First-principles data

Formula	System	Method	Remark	Result
Nb in place of one Si atom 2.3 Å below the Mo/Si-terminated tetragonal MoSi2(110) surface	-	rev-vdW-DF2	-	perpendicular height of niobium measured from the outermost atoms of the clean surface -2.02 Å; Nb off-centering distance 0.24 Å; shortest Nb–Mo distance 2.51 Å; shortest Nb–Si distance 2.66 Å; Bader charge of the niobium atom 0.85 e; maximal displacement magnitude among host atoms 0.35 Å
polar orthorhombic (Pca21) ZrO2 with Sr on 6.25% of the cation sites and compensating vacancies on 3.12% of the O sites	clamped to the polar phase's (001) plane at +2% biaxial strain, in its own lowest orientation, one quasi-random Zr30Sr2O62 cell	GGA-PBEsol	not checked against measurements	energy relative to the polar o-phase (Pca2_1) film -16.7 meV per formula unit